DFT results

r2SCAN+D3(BJ) run on Fr2AsOF5 (I4mm), at 6 GPa finished: hole conductivity effective mass (directional harmonic mean) = 1.641 m₀
r2SCAN run on SnTlCaNa (F-43m) (remark: doubtful: the gap is so narrow that the bands may be inverted) finished: hole conductivity effective mass (directional harmonic mean) = 0.099 m₀
LDA run on C18H16Cl2N4O2S2 (P-1) finished: hole conductivity effective mass (directional harmonic mean) = 7.321 m₀
PBEsol run on NbAg₃O₄ (I-42m) (remark: doubtful: the gap is so narrow that the bands may be inverted) finished: hole conductivity effective mass (directional harmonic mean) = 1.631 m₀
rev-vdW-DF2 run on MgCN₂ (magnesium cyanamide) (R-3m), -3% uniaxial strain along [0001] finished: hole conductivity effective mass (directional harmonic mean) = 1.175 m₀, energy difference ΔE with respect to the unstrained lattice = 11.07 meV per atom, stress along the uniaxial loading direction (positive for tension) = -10.43 GPa
LDA run on zinc aluminate spinel (remark: doubtful) finished: hole conductivity effective mass (directional harmonic mean) = 0.913 m₀
PBEsol run on xenotime-type scandium orthophosphate, +2.4% uniaxial strain along [100] finished: hole conductivity effective mass (directional harmonic mean) = 2.445 m₀, energy difference ΔE with respect to the unstrained lattice = 3.994 meV per atom, stress along the uniaxial loading direction (positive for tension) = 5.303 GPa
HLE16 run on ordered Hf₀.₈Zr₀.₂S₁.₂Se₀.₈ (P3m1), at 0.5 GPa finished: hole conductivity effective mass (directional harmonic mean) = 0.411 m₀